Calculated properties

r²SCAN+rVV10 run on bare Ru(0001) surface, bis(acetylacetonato)dicarbonylruthenium adsorbed on a full inhibitor layer of butanethiol (bound by BuSH → C4H9S* + ½ H2; 5.7 per nm²), 1.57 nm² cell finished: minimum C(molecule)–H(inhibitor) distance = 2.74 Å, precursor Ru height relative to the top of the undisturbed layer (highest heavy atom) = 3.4 Å, Q_Bader(adsorbate) = -0.01 e
optB88-vdW//r²SCAN+rVV10 run on amorphous HfO2 with 6.7 OH per nm², (cyclopentadienyl)trimethoxohafnium adsorbed on a full inhibitor layer of (dimethylamino)trimethylsilane (bound by SiMe3(NMe2) + H* → SiC3H9* + C2H7N; 2.5 per nm²), 1.19 nm² cell (remark: not checked against measurements; one patch of a glass that a learned potential made) finished: molecular adsorption energy (negative if bound) = -1.16 eV
transition-state theory on rev-vdW-DF2//r²SCAN+rVV10 run on O-precovered Mo(110) (θ = 0.5 ML, threefold hollows, 2×1 structure), tetrakis(dimethylamido)hafnium adsorbed on a full inhibitor layer of (dimethylamino)trimethylsilane (bound by SiMe3(NMe2) → SiC3H9* + C2H6N*; 1.1 per nm²), 1.82 nm² cell, gas at 10 Pa (remark: not checked against measurements; it binds more strongly between the inhibitors; rates may be too high at low temperature; with estimated vibrations) finished: log10 of the equilibrium site occupancy (fraction of sites) by the intact molecule at 250 °C, neglecting reactions = -9.0
r²SCAN+rVV10 run on clean TiN(100) surface, Mo(CO)6 adsorbed on a full inhibitor layer of pyridine (bound by pyridine → C5H4N* + ½ H2; 4.5 per nm²), 1.78 nm² cell (remark: not checked against measurements; its electronic state is in doubt) finished: molecular adsorption energy (negative if bound) = -0.45 eV
ωB97M-V//r²SCAN+rVV10 run on methylated a-SiO2 (SiOCH model) with 2.8 Si-CH3 and 1.4 OH per nm², reaction CCTBA → Co2(CO)5(C6H10)* + CO (CCTBA = dicobalt hexacarbonyl tert-butylacetylene), 1.45 nm² cell (remark: not checked against measurements; its electronic state is in doubt; one patch of a glass that a learned potential made; the slab may have a lower form) finished: E(separated products) − E(separated reactants) = 0.23 eV
r²SCAN+rVV10 run on bare W(110), reaction MoCp2H2 → C10H11Mo* + H* (by C-H scission; MoCp2H2 = bis(cyclopentadienyl)dihydridomolybdenum) at a full inhibitor layer of butanethiol (bound by BuSH → C4H9S* + ½ H2; 6.1 per nm²), less one molecule per cell,, 1.48 nm² cell (remark: not checked against measurements; an unconfirmed saddle; the inhibitors move aside, over an unknown barrier; the reference layer relaxed to a lower form) finished: apparent barrier (transition state vs. separated reactants) = 0.56 eV, ETS − EIS, with the adsorbed state as initial state (IS) = 1.13 eV
r²SCAN+rVV10 run on bare CoSi2(111), ending in a Si-Co-Si trilayer, reaction [C6H6N]* + Ru(tmm)(CO)3 → [C6H6N]Ru(tmm)(CO)2* + CO (Ru(tmm)(CO)3 = tricarbonyl(trimethylenemethane)ruthenium) at a full inhibitor layer of aniline (bound by aniline → C6H6N* + H*; 3.6 per nm²), less one molecule per cell,, 1.10 nm² cell (remark: not checked against measurements; a lower path may exist; from a constrained structure, not a true saddle) finished: apparent barrier (transition state vs. separated reactants) = 1.65 eV
transition-state theory on rev-vdW-DF2//r²SCAN+rVV10 run on non-crystalline Si3N4 with 4.3 surface NH2 and 4.3 surface NH per square nanometer, reaction [C8H18O3P]* + Mo(CO)6 → [C8H18O3P]Mo(CO)5* + CO at a full inhibitor layer of octylphosphonic acid (bound by OctPO3H2 + NH2* → PC8H18O3* + NH3; 4.3 per nm²), less one molecule per cell,, 1.16 nm² cell, gas at 10 Pa (remark: not checked against measurements; its edge-sharing tetrahedra may be unusually reactive; one patch of a glass that a learned potential made; the reference layer relaxed to a lower form; the slab has a lower form; with estimated vibrations) finished: activation energy of the reaction from the adsorbed state, from the local Arrhenius slope at 250 °C = 2.07 eV, log10 of the first-order rate constant for reaction of the adsorbed species, in s⁻¹, at 250 °C = -7.7, log10(k_rev/s⁻¹) at 250 °C = 4.9, log10 of the reaction probability per surface collision at 250 °C = -21.1
optB88-vdW//r²SCAN+rVV10 run on clean TiC(100) surface, reaction [C4H9S]* + Ru(EtCp)2 → EtCp* + [C4H9S]Ru(EtCp) (Ru(EtCp)2 = bis(ethylcyclopentadienyl)ruthenium) at a full inhibitor layer of butanethiol (bound by BuSH → C4H9S* + H*; 2.5 per nm²), 1.21 nm² cell (remark: not checked against measurements; from a constrained structure, not a true saddle) finished: apparent barrier (transition state vs. separated reactants) = 2.03 eV, ETS − EIS, with the adsorbed state as initial state (IS) = 3.32 eV
r²SCAN+rVV10 run on amorphous InGaZnO4 with 6.9×10¹⁴ OH/cm², reaction O-H* + Hf(NEtMe)4 → O-Hf(NEtMe)3* + HNEtMe (Hf(NEtMe)4 = tetrakis(ethylmethylamido)hafnium), 2.33 nm² cell (remark: one patch of a glass that a learned potential made; other bonds change too; the slab has a lower form) finished: Bader atomic charge of the O atom taking part in the reaction, at the transition state = -1.29 e, Bader atomic charge of the H atom taking part in the reaction, at the transition state = 0.55 e, Bader atomic charge of the Hf atom taking part in the reaction, at the transition state = 2.50 e, Bader atomic charge of the N atom taking part in the reaction, at the transition state = -1.26 e
transition-state theory on optB88-vdW//r²SCAN+rVV10 run on wurtzite CoO(0001) with 5.7 bridging OH per nm² (a model of native cobalt oxide), reaction C2H5O* → C2H4O + H* at a full inhibitor layer of ethanol (bound by EtOH + OH* → C2H5O* + H2O; 5.7 per nm²), 1.40 nm² cell (remark: r2SCAN+rVV10 missed its lab check on layers' densities and losses; this method nearly closes the oxide's gap; with estimated vibrations) finished: Ea for desorption of the gaseous product (Arrhenius, 250 °C) = 0.73 eV, base-10 logarithm of the product desorption rate constant in s⁻¹ at 250 °C = 9.9
r²SCAN+rVV10 run on bare Cu(111) surface, reaction Ru(EtCp)(NC4H4) → Ru(EtCp)* + NC4H4* (Ru(EtCp)(NC4H4) = (ethylcyclopentadienyl)(pyrrolyl)ruthenium) at a full inhibitor layer of aniline (bound by aniline → C6H6N* + ½ H2; 5.4 per nm²), less one molecule per cell,, 1.48 nm² cell (remark: not checked against measurements; a surface atom is drawn up, over an unknown barrier) finished: ΔE, separated reactants → adsorbed products = 1.12 eV